Calculated properties

Pt3NiO8, neutral O vacancy (V(O)) (next to 1 Ni and 2 Pt) in a sheet, 36-atom supercell; HSE06 hybrid DFT; VBM depth below vacuum 8.18 eV
SrMg2Ag4 in I4/mmm, (100)-oriented surface, film thickness 3.6 Å; PET-OMAD-S (machine-learned potential); surface energy γ 1.02 J/m²
Sn3GeSi6 in Cm, neutral Si vacancy (V(Si)) (site 2 of 6), 30-atom supercell; DFT (PBEsol) (remark: doubtful: a label or description may not fit the structure that was computed); calculated electronic gap between occupied and empty levels 0.000 eV
Ge10Si3C3 in P3m1, neutral Si vacancy (V(Si)) (next to 4 Ge), 48-atom supercell, elemental reference states; DFT (PBEsol) (remark: doubtful: a label or description may not fit the structure that was computed); formation enthalpy -0.16 eV
Fe3Sn in P6_3/mmc, (10-10)-oriented surface, film thickness 9.3 Å; r2SCAN meta-GGA; net spin moment 1.90 μB/atom
Y5Bi4Se in I4/m, (110)-oriented surface, film thickness 20.6 Å; r2SCAN meta-GGA; electron work function 3.67 eV
Ga3AlN3P in R3m, substitutional O on the N site (O(N)), 1 of 12 replaced; r2SCAN meta-GGA (remark: doubtful); total spin moment ms of the cell 0.037 Bohr magnetons; highest spin magnetic moment among all atomic sites 0.003 Bohr magnetons
Sn12GeSiO16 in P3m1, neutral Li interstitial (Li(i)), 30-atom supercell, elemental reference states; HSE06 hybrid DFT (remark: doubtful: it includes the strain energy of another functional's geometry); formation enthalpy -0.16 eV
Zn2Cd2SSe2Te in Amm2; PBEsol+D3(BJ); me* 0.07 m_e
NaAuSe2 in P2_1/c, neutral O interstitial (O(i)), 32-atom supercell, elemental reference states; DFT (PBEsol); formation enthalpy -0.88 eV
TiTa6W5 in Immm; EAM (force field) (remark: without LO-TO splitting); ω_max(Γ) 263 cm-1
HfFeRhIn in F-43m, substitutional Pb on the In site (Pb(In)), 1 of 8 replaced; SevenNet-l3i5 (machine-learned potential); substitutional energy 1.02 eV